* LaMg4Pd in Pmma, No. 51: linear response in r2SCAN electron-phonon coupling constant λ 0.47